Calculated properties

AlGa₆As₄Sb₃ in Cm, monoclinic, neutral As monovacancy (site 3 of 4), 42-atom supercell, referenced to the pure elements / LDA (remark: doubtful: it includes the strain energy of another functional's geometry) / ΔEf: 3.32 eV